At the r2SCAN+rVV10 level, Fe$_{4}$RuCoAl$_{6}$ in Cmmm (remark: doubtful: it includes the strain energy of another functional's geometry) shows an energy of mixing from Fe5CoAl6 and Ru5CoAl6 in the Cmmm structure of -8.044 meV/atom.